DFT results

ZrHf2CuN (P4/mmm) by DFT (r2SCAN) -> frequency of the lowest Γ-point optical mode (negative values denote imaginary frequencies) 85.74 cm-1
SnPtS2Se2 (C2/m), +1.6% uniaxial strain along [001] by PET-MAD-S 1.6+D3(BJ) (machine-learned potential) -> frequency of the lowest Γ-point optical mode (negative values denote imaginary frequencies) 86.85 cm-1
Ga5PSb4 (Imm2) by PET-MAD-S 1.6 (machine-learned potential) -> frequency of the lowest Γ-point optical mode (negative values denote imaginary frequencies) 52.94 cm-1, isotropic average of the lattice thermal conductivity tensor at room temperature 18.03 W m⁻¹ K⁻¹, κl,avg (300 K, no isotope scattering) 18.32 W m⁻¹ K⁻¹
Ba2Au2Sn (Immm), -1.5% biaxial strain in the (100) plane by DFT (r2SCAN) -> frequency of the lowest Γ-point optical mode (negative values denote imaginary frequencies) 52.13 cm-1
Ti4NbCo (P4/mmm), +4.5% shear strain between [001] and [100] by DFT (PBEsol) -> frequency of the lowest Γ-point optical mode (negative values denote imaginary frequencies) 84.53 cm-1
AgAuCuTaTe4 (P222) by DFT (r2SCAN) -> frequency of the lowest Γ-point optical mode (negative values denote imaginary frequencies) 38.50 cm-1
CaAgPO4 (I-4) by MACE-MPA-0 (machine-learned potential) -> frequency of the lowest Γ-point optical mode (negative values denote imaginary frequencies) 57.41 cm-1
MgTa3B8 (P6/mmm) by DFT (PBEsol) -> frequency of the lowest Γ-point optical mode (negative values denote imaginary frequencies) 87.09 cm-1, phonon-limited basal-plane resistivity at room temperature 15.09 μΩ·cm, phonon resistivity ρph parallel to c at room temperature 29.74 μΩ·cm, electron-phonon coupling strength λ 0.549, average distance an electron travels between collisions at room temperature 7.346 nm
CaNi3Al2 (P6/mmm), at 2 GPa by DFT (r2SCAN) -> frequency of the lowest Γ-point optical mode (negative values denote imaginary frequencies) 21.82 cm-1
Ga2Sb2TeS3Se2 (P1) by hybrid DFT (HSE06) -> frequency of the lowest Γ-point optical mode (negative values denote imaginary frequencies) 41.19 cm-1
BaSrAg2S2Se (Cm), at 2 GPa by DFT (r2SCAN) -> frequency of the lowest Γ-point optical mode (negative values denote imaginary frequencies) 57.36 cm-1, average ε∞ 6.279, polarization-averaged long-wavelength refractive index 2.506
Al4SbAsBi2 (I-4), on the lattice of Ga4SbAsBi2 by MACE-MPA-0 (machine-learned potential) -> frequency of the lowest Γ-point optical mode (negative values denote imaginary frequencies) 60.85 cm-1
In3Ga3NAs5 (Pmm2) by DFT (PBEsol) -> frequency of the lowest Γ-point optical mode (negative values denote imaginary frequencies) -71.68 cm-1
YRhCuZn (F-43m) by SevenNet-0 (machine-learned potential) -> frequency of the lowest Γ-point optical mode (negative values denote imaginary frequencies) 83.83 cm-1
Er4Au3Li (P4/mmm) by PET-OMat-S (machine-learned potential) (remark: not the ground state) -> frequency of the lowest Γ-point optical mode (negative values denote imaginary frequencies) 33.09 cm-1
SrGaSi (I41md) by DFT (PBEsol) -> frequency of the lowest Γ-point optical mode (negative values denote imaginary frequencies) 75.62 cm-1, phonon-limited basal-plane resistivity at room temperature 71.89 μΩ·cm, phonon resistivity ρph parallel to c at room temperature 67.52 μΩ·cm, electron-phonon coupling strength λ 1.065, average distance an electron travels between collisions at room temperature 2.779 nm